First-principles data

DFT (PBE) run on orthorhombic SiO₂ (space group #33), (010) surface plane, 10.6 Å thick film finished: conduction band minimum below the vacuum level = 4.24 eV; vs lab value: SiO2 (phase not stated): electron affinity = 0.9 eV
DFT (PBEsol) run on NiSi, (001) surface slab, about 8 Å thick, with palladium in place of the outermost nickel finished: calculated E_g = 0.00 eV
DFT (r2SCAN) run on hexagonal Na3Sb (space group P63/mmc) finished: a = 5.332 angstrom, length of lattice vector c = 9.489 angstrom; vs lab value: a = 5.355, c = 9.496 Å (Na3As type)
DFT (PBE) run on rhombohedral AgCo (space group #166), (112̄0) surface plane, 8.1 Å thick film finished: WF = 4.17 eV
rev-vdW-DF2 run on orthorhombic WP₂, (010) surface plane, 22.4 Å thick film finished: WF = 5.09 eV
DFT (PBEsol) run on PtPdSe4 (space group P21/c), (010) surface, 8.7 Å film finished: average nearest-neighbour interatomic distance = 2.421 angstrom, film thickness measured between the outermost atomic centers = 6.529 angstrom, minimum distance between any two atoms = 2.394 angstrom
DFT (PBE) run on rhombohedral NiBaSe₂ (space group #166), Sb_Se, 1-in-16 replacement (remark: doubtful: it includes the strain energy of another functional's geometry) finished: energy of substitution = 1.87 eV
DFT (LDA) run on trigonal ZnMnSe₂ (space group #164), (101̄0) surface plane, 9.8 Å thick film (remark: doubtful: it includes the strain energy of another functional's geometry) finished: specific surface energy = 0.63 J m-2